Simulation summary

rhombohedral KPF6 (space group R-3), hole-type charge carriers by HSE06 + spin-orbit coupling (remark: The holes are so heavy that they may hop rather than move in bands, which the calculation assumes) -> S at carrier concentration 1e+18 cm⁻³ and T = 900 K 882 uV/K, S at carrier concentration 1e+19 cm⁻³ and T = 900 K 684 uV/K, S at carrier concentration 1e+20 cm⁻³ and T = 900 K 486 uV/K, S at carrier concentration 1e+21 cm⁻³ and T = 900 K 289 uV/K